Pt(MeCp)Me3 adsorbed on bare In0.5Ga0.5As(110), coverage 0.69 per nm², intact | rev-vdW-DF2//r²SCAN+rVV10 (remark: the same calculation in r2SCAN+rVV10 missed its lab check; partly dissociated, with a bond stretched by over 18%; the alloy is an ordered stand-in) | E$_{ad}$ (negative values indicate attraction to the surface): -0.82 eV
CO on mono-Br-terminated Si(100)-(2×1), both dimer atoms carrying one Br each, intact molecule, surface coverage 0.85 nm^-2 | rev-vdW-DF2//r²SCAN+rVV10 (remark: not checked against measurements) | E$_{ad}$ (negative values indicate attraction to the surface): -0.10 eV
GaMe3 adsorbed on AlN(10-10), with one OH on each top Al and one H on each top N, intact molecule, surface coverage 1.08 nm^-2 | RPBE-D3//r²SCAN+rVV10 (remark: not checked against measurements; the surface is metastable, as it has a lower form) | E$_{ad}$ (negative values indicate attraction to the surface): -0.70 eV
SiH(NMe2)3 adsorbed on hydroxylated monoclinic HfO2(001), with 7.6 bridging OH per nm², intact molecule, surface coverage 0.95 nm^-2 | rev-vdW-DF2//r²SCAN+rVV10 (remark: not checked against measurements) | E$_{ad}$ (negative values indicate attraction to the surface): -0.92 eV
1,5-COD on Rh(100), cod: 1,5-cyclooctadiene | optB88-vdW//rev-vdW-DF2 (remark: the same calculation in rev-vdW-DF2 missed its lab check) | adsorption energy, with more negative values meaning stronger binding: -2.28 eV | formation energy relative to CH$_4$(g) and H$_2$(g): 5.84 eV
Si$_3$H$_8$ adsorbed on Br-precovered (6.5 nm⁻²) Si-terminated NbSi$_2$(10$\bar{1}$2), supercell area of 1.53 nm² | rev-vdW-DF2 (remark: this method missed its lab check on clean surfaces; the surface itself rearranges; an adsorbed state may be short-lived) | adsorption energy, with more negative values meaning stronger binding: -0.43 eV
TiF3 adsorbed on Si/Ti-terminated C54-TiSi2(131) (axes a < b < c) | rev-vdW-DF2 (remark: this method missed its lab check) | adsorption energy, with more negative values meaning stronger binding: -3.93 eV | formation energy (reference species: Ti(s), HF(g), H$_2$(g)): -7.13 eV
RuO4 adsorbed on Ru/Si-terminated CsCl-type RuSi(110) precovered with 4.1 N(CH3)2 per nm², 0.97 nm² cell | r²SCAN+rVV10//rev-vdW-DF2 (remark: the same calculation in rev-vdW-DF2 missed its lab check on clean surfaces; the surface itself rearranges; the layer rearranges into a higher form than its reference, and a lower one may exist; an adsorbed state may be short-lived) | adsorption energy, with more negative values meaning stronger binding: -4.77 eV | coverage-induced change in adsorption energy from the clean surface (positive if weaker): 0.67 eV
CH$_3$ on PF$_3$/Ru(0001) at a precoverage of 2.9 PF$_3$/nm², supercell area of 1.02 nm² | RPBE//rev-vdW-DF2 (remark: the same calculation in rev-vdW-DF2 missed its lab check on clean surfaces) | adsorption energy, with more negative values meaning stronger binding: -1.72 eV | coverage-induced change in adsorption energy from the clean surface (positive if weaker): 0.06 eV
AlH3(N(CH3)3) adsorbed on Al-terminated θ-CuAl2(001) precovered with 2.2 hfac per nm², 1.83 nm² cell, hfac: hexafluoroacetylacetonate | optB88-vdW//rev-vdW-DF2 (remark: the same calculation in rev-vdW-DF2 missed its lab check on clean surfaces; the surface itself rearranges; the layer rearranges into a lower form than its reference; the layer has a lower arrangement that the search missed; the search may have missed a lower arrangement of the layer) | adsorption energy, with more negative values meaning stronger binding: -2.18 eV
Al(iPr-amd)(C$_2$H$_5$)$_2$ fragment adsorbed on Al-terminated NiAl(100), iPr-amd: N,N'-diisopropylacetamidinate | RPBE//rev-vdW-DF2 (remark: the same calculation in rev-vdW-DF2 missed its lab check; a bond is so stretched that an adsorbate may be little more than its pieces) | adsorption energy, with more negative values meaning stronger binding: 0.55 eV | formation energy relative to Al(s), CH$_4$(g), NH$_3$(g) and H$_2$(g): 11.11 eV
HCl adsorbed on H-precovered (10.8 nm⁻²) Si-terminated CoSi$_2$(111), supercell area of 1.12 nm² | optB88-vdW//rev-vdW-DF2 (remark: the same calculation in rev-vdW-DF2 missed its lab check on clean surfaces) | adsorption energy, with more negative values meaning stronger binding: -0.29 eV | coverage-induced change in adsorption energy from the clean surface (positive if weaker): -0.04 eV
CH$_3$ adsorbed on C-precovered (9.3 nm⁻²) Al-terminated Al$_3$Ta(110), supercell area of 1.4 nm² | optB88-vdW//rev-vdW-DF2 (remark: the same calculation in rev-vdW-DF2 missed its lab check on clean surfaces; the surface itself rearranges; the layer rearranges into a lower form than its reference; the layer has a lower arrangement that the search missed; the search may have missed a lower arrangement of the layer; may include a further rebuilding of the surface) | adsorption energy, with more negative values meaning stronger binding: -2.68 eV
SiH$_2$I$_2$(ads) on TaSi$_2$(10$\bar{1}$2) (Si-term., 3.9 N(CH$_3$)$_2$/nm² preadsorbed), supercell area of 1.53 nm² | rev-vdW-DF2 (remark: this method missed its lab check on clean surfaces; an adsorbed state may be short-lived; it may split as it lands) | adsorption energy, with more negative values meaning stronger binding: -0.39 eV
WF$_6$ on chlorinated α-Al$_2$O$_3$(0001) (5.1 nm⁻² terminal Cl, 5.1 nm⁻² bridging OH), intact molecule, surface coverage 0.73 nm^-2 | RPBE-D3//r²SCAN+rVV10 (remark: not checked against measurements; at best metastable, as a reacted form is lower in r2SCAN+rVV10) | E$_{ad}$ (negative values indicate attraction to the surface): -0.18 eV
cyclo[C(CCH2)CHCHCHCH] adsorbed on Ni-terminated δ-Ni2Si(100) (axes b < a < c) precovered with 15.3 Si per nm², supercell area of 1.05 nm² | rev-vdW-DF2 (remark: this method missed its lab check on clean surfaces; the surface itself rearranges) | adsorption energy, with more negative values meaning stronger binding: -2.41 eV | coverage-induced change in adsorption energy from the clean surface (positive if weaker): 0.59 eV
trimethylchlorosilane adsorbed on clean TiC(100), intact molecule, surface coverage 0.82 nm^-2 | r²SCAN+rVV10 (remark: this method missed its lab check; at best metastable, as a reacted form is lower in r2SCAN+rVV10) | E$_{ad}$ (negative values indicate attraction to the surface): -0.63 eV
Zr(NEtMe)4 adsorbed on Si0.5Ge0.5(100), with OH on each dimer's Si and H on its Ge, on alternate sides of the row, intact molecule, surface coverage 0.41 nm^-2 | ωB97M-V//r²SCAN+rVV10 (remark: not checked against measurements; one random arrangement of the alloy; at best metastable, as a reacted form is lower in r2SCAN+rVV10) | E$_{ad}$ (negative values indicate attraction to the surface): -1.07 eV
C2H4 adsorbed on Ge(100)-(2×1), with one H on each dimer atom, coverage 0.78 per nm², intact | HSE06-D3//r²SCAN+rVV10 (remark: not checked against measurements; at best metastable, as a reacted form is lower in r2SCAN+rVV10) | E$_{ad}$ (negative values indicate attraction to the surface): -0.23 eV
H$_2$O adsorbed on silicon-terminated IrSi(011) (lattice axes b < a < c) with a precoverage of 15.3 Si per nm², supercell area of 1.57 nm² | optB88-vdW//rev-vdW-DF2 (remark: the same calculation in rev-vdW-DF2 missed its lab check on clean surfaces; the surface itself rearranges; the layer is metastable) | adsorption energy, with more negative values meaning stronger binding: -0.47 eV | coverage-induced change in adsorption energy from the clean surface (positive if weaker): 0.21 eV
ScCp2Cl adsorbed on Al/Sc-terminated Al3Sc(111) precovered with 3.4 CH3CH(CH2)CH3 per nm², supercell area of 2.03 nm² | r²SCAN+rVV10//rev-vdW-DF2 (remark: the same calculation in rev-vdW-DF2 missed its lab check on clean surfaces) | adsorption energy, with more negative values meaning stronger binding: -0.58 eV
CH$_4$ on CH$_3$/Mo(321) at a precoverage of 7.2 CH$_3$/nm², supercell area of 1.11 nm² | r²SCAN+rVV10//rev-vdW-DF2 (remark: the same calculation in rev-vdW-DF2 missed its lab check on clean surfaces; the search may have missed a lower arrangement of the layer) | adsorption energy, with more negative values meaning stronger binding: -0.22 eV | coverage-induced change in adsorption energy from the clean surface (positive if weaker): 0.12 eV
EtSH adsorbed on GaN(10-10), with one NH2 on each top Ga and one H on each top N, intact molecule, surface coverage 1.01 nm^-2 | r²SCAN+rVV10 (remark: not checked against measurements) | E$_{ad}$ (negative values indicate attraction to the surface): -0.52 eV
atomic Cl on NiSi$_2$(111), Si termination, precovered by 10.4 Si per nm², supercell area of 1.15 nm² | optB88-vdW//rev-vdW-DF2 (remark: the same calculation in rev-vdW-DF2 missed its lab check on clean surfaces) | adsorption energy, with more negative values meaning stronger binding: -3.73 eV | coverage-induced change in adsorption energy from the clean surface (positive if weaker): -0.17 eV